Simulation summary

rVV10 run on rhombohedral TiF (titanium monofluoride) (space group R3̄m), under 1.5 GPa pressure finished: volume = 13 Å³ per atom
TM run on tetragonal Au₃AgY₂Mg₂ (space group I4mm) finished: volume = 20 Å³ per atom
DFT (PBEsol) run on trigonal Zn₂ZrLaSb₂ (space group P3̄m1) finished: lowest optical phonon at the zone centre (negative if imaginary) = 73.90 cm⁻¹
hybrid DFT (HSE06) run on monoclinic ordered Hg₀.₂₅Zn₀.₇₅S₀.₅Se₀.₅ (space group Pm), +3% axial strain along [100] at fixed cross-section finished: lowest optical phonon at the zone centre (negative if imaginary) = 36.73 cm⁻¹
HISS+SOC run on trigonal AgScS₂ (space group P3m1) finished: calculated band gap = 3.1 eV
GW (G₀W₀@r2SCAN) run on orthorhombic ordered Cd₀.₂₅Zn₀.₇₅S₀.₅Se₀.₅ (space group Amm2) finished: calculated band gap = 2.4 eV
AM05 run on ZrAgAl (space group P-6m2), +1.5% uniaxial strain along [0001] (remark: without LO-TO splitting) finished: highest zone-center phonon frequency = 318 cm⁻¹
PET-OMat-S (machine-learned potential) run on triclinic ordered Ga₂SeTe₀.₅S₁.₅ (space group P1) finished: bulk modulus = 25 GPa
DFT (PBEsol) run on trigonal CuLuS₂ (space group P3m1) finished: calculated band gap = 1.2 eV
HSE06+D3(BJ) run on orthorhombic ordered Ta₃Te₁.₅S₀.₅ (space group Amm2), uniaxial strain ε = -2% along [010] finished: density of states within about 0.2 eV of the Fermi level = 0.456 states/eV per atom, energy relative to the unstrained cell = 6.308 meV/atom, uniaxial stress, positive in tension = -5.313 GPa
DFT (r2SCAN) run on rhombohedral ordered In₀.₈Ga₀.₂P₀.₂Sb₀.₈ (space group R3m) finished: bulk modulus = 47 GPa
DFT (r2SCAN) run on Ag4Cl3Br (space group I-42m) (remark: without LO-TO splitting) finished: highest zone-center phonon frequency = 195 cm⁻¹
DFT (PBEsol) run on hexagonal MoTaSi (space group P6̄2m) finished: lowest optical phonon at the zone centre (negative if imaginary) = 92.25 cm⁻¹, resistivity from phonons at 300 K (in the basal plane) = 78.08 μΩ cm, resistivity from phonons at 300 K (along c) = 36.18 μΩ cm, electron-phonon coupling constant λ = 0.273, electrons' mean free path at 300 K = 5.253 nm
HISS run on MgScGe2 (space group P4/mmm) finished: elastic constant C33 = 170.1 GPa, elastic constant C44 = 16.65 GPa, Poisson's ratio (Hill average) = 0.358, longitudinal speed of sound in a polycrystal = 4.749 km/s, transverse speed of sound in a polycrystal = 2.233 km/s, elastic Debye temperature = 283.6 K
DFT (r2SCAN) run on cubic ReGe (space group P2₁3) finished: density of states within about 0.2 eV of the Fermi level = 0.680 states/eV per atom
MS-B86bl run on tetragonal AgRbCl₂ (space group P4/nmm) finished: hole mass (harmonic mean over directions) = 1.737 m_e
DFT-LDA run on cubic PbSiO₃ (lead metasilicate) (space group Pm3̄m) finished: calculated smallest direct gap = 3.010 eV
DFT (r2SCAN) run on cubic GaRhFeZr (space group F4̄3m) (remark: without LO-TO splitting) finished: highest zone-center phonon frequency = 235 cm⁻¹
SevenNet-0+D3(BJ) (machine-learned potential) run on In2Ga2Se3Te (space group Cm), +2% biaxial strain in the (100) plane finished: volume = 29 Å³ per atom
DFT (PBEsol) run on trigonal ordered HgBe₂S₁.₅Se₁.₅ (space group P3m1) finished: calculated band gap = 1.0 eV
DFT (PBEsol) run on monoclinic ordered BeZnTe₀.₅Se₁.₅ (space group Pm) finished: static dielectric constant = 9
hybrid DFT (HSE06) run on HfTi2SiO8 (space group Cmm2), at 1.5 GPa finished: calculated smallest direct gap = 3.416 eV
WC run on tetragonal AlPt₅Hf (space group P4/mmm) finished: calculated band gap = 0.0 eV
MACE-MPA-0 (machine-learned potential) run on Ca2CuNiIn4 (space group Amm2) (remark: without LO-TO splitting) finished: highest zone-center phonon frequency = 166 cm⁻¹